AlInBSb3 [#44]
functional: DFT-HSE06
average DOS within approximately ±0.4 eV of the Fermi level: 0.027 states/eV per atom

Ti3MoC4 [R-3m], neutral C vacancy (next to 6 Ti), 32-atom cell
functional: DFT-HSE06
average DOS within approximately ±0.4 eV of the Fermi level: 0.239 states/eV per atom

SnCd4S4Se [#8], neutral Vac_{S} (site 3 of 4), 30-atom supercell
functional: DFT-HSE06
remark: doubtful: the average over energy may be far from the value at the Fermi level itself, and can even change the other way
average DOS within approximately ±0.4 eV of the Fermi level: 0.109 states/eV per atom

CsCu4S3 [P4/mmm], neutral Cu vacancy, 32-atom cell
functional: DFT-PBEsol
average DOS within approximately ±0.4 eV of the Fermi level: 0.548 states/eV per atom

Al8CuPt3 [#12], Pb_{Pt} (site 2 of 2), 1 out of 9
functional: TM
average DOS within approximately ±0.4 eV of the Fermi level: 0.353 states/eV per atom

La4Ca2As3N2 [#139], neutral Vac_{N}, 33-atom supercell
functional: DFT-HSE06
average DOS within approximately ±0.4 eV of the Fermi level: 0.277 states/eV per atom

La3PdAl3Si2 [P31m], neutral N interstitial, 27-atom cell
functional: DFT-HSE06
average DOS within approximately ±0.4 eV of the Fermi level: 0.337 states/eV per atom

Ni3Co3IrMo [#115]
functional: DFT-PBEsol
average DOS within approximately ±0.4 eV of the Fermi level: 1.347 states/eV per atom
spin polarization near the Fermi level: -14.25 %
maximum atom-resolved spin moment: 0.875 Bohr magnetons

gamma′-Co3Ta, Be_{Co}, 16.7% Be doping
functional: DFT-HSE06
average DOS within approximately ±0.4 eV of the Fermi level: 0.276 states/eV per atom

MoNbSi [#62]
functional: HSE12s
average DOS within approximately ±0.4 eV of the Fermi level: 0.549 states/eV per atom

Nb3Hf5CN7 [#6], neutral Vac_{Nb} (site 2 of 3), 32-atom supercell
functional: DFT-r2SCAN
average DOS within approximately ±0.4 eV of the Fermi level: 0.271 states/eV per atom

Ta3Cr5N4 [P4mm], Mo substituting for Cr (site 5 of 5), 20% Mo
functional: DFT (LDA)
remark: doubtful
average DOS within approximately ±0.4 eV of the Fermi level: 0.442 states/eV per atom
spin polarization near the Fermi level: 14.37 %
total spin moment per cell: 1.492 Bohr magnetons
maximum atom-resolved spin moment: 1.763 Bohr magnetons

GeSi3C3Sn [#156], neutral H_{i}, 48-atom supercell
functional: r²SCAN+SOC
remark: doubtful: the cells may differ in a second way, such as a distortion that only some of them made, so their differences needn't come from the stated change
average DOS within approximately ±0.4 eV of the Fermi level: 0.107 states/eV per atom

CuZr2As4 [#115]
functional: MS-PBEl
average DOS within approximately ±0.4 eV of the Fermi level: 0.258 states/eV per atom

Ga3ZnCa [#119], neutral Ca_{Zn}, 25-atom supercell
functional: DFT-PBEsol
average DOS within approximately ±0.4 eV of the Fermi level: 0.255 states/eV per atom

Ga2Sc5Si [#69], neutral Ga_{i}, 32-atom supercell
functional: DFT-PBEsol
remark: doubtful: it relaxed to a cell whose proportions differ from the given one's by over 8%
average DOS within approximately ±0.4 eV of the Fermi level: 0.962 states/eV per atom